Computed values

With r2SCAN meta-GGA, we obtain for Cu2As on α-Ga2O3(0001) an interfacial energy of 1.15 J/m^2. Calculations on SrGe on a 3C-SiC(110) substrate with r2SCAN meta-GGA yield an interfacial energy of 1.63 J/m^2. With r2SCAN meta-GGA, we obtain for NbPt2 on AlGaN2(0001) an interfacial energy of 1.80 J/m^2. Calculations on CoSi on 4H-SiC(000-1) with r2SCAN meta-GGA yield an interfacial energy of 2.08 J/m^2.